formula; system; theory; remark; transition-state energy relative to the gas-phase reactant [eV]
MoF6* → MoF5* + F* on Mo(110); -; rev-vdW-DF2; "this method missed its lab check; the saddle is mainly another motion than the bond's breaking"; -1.94
reaction Ru(C6H6)(chd)* → Ru(chd)* + C6H6* on Ru(0001) precovered with 7.5 O per nm²; 1.59 nm² cell, chd: 1,3-cyclohexadiene; RPBE//rev-vdW-DF2; "any barrier to entering the layer is left out; DFT didn't follow the whole path; the saddle is mainly another motion than the bond's breaking"; 1.86
reaction Rh(acac)(cod)* → Rh(cyclo[CH2CH2CHCHCH2CHCHCH])(acac)* + H* on Rh(111); acac: acetylacetonate, cod: 1,5-cyclooctadiene; RPBE//rev-vdW-DF2; -; 1.56
hydrogen loss from adsorbed Si2H6 (Si2H6* → SiH3SiH2* + H*) on the Mo/Si-terminated (110) slab of tetragonal MoSi2; -; rev-vdW-DF2; "this method missed its lab check; it probably has a faster way to split"; -1.32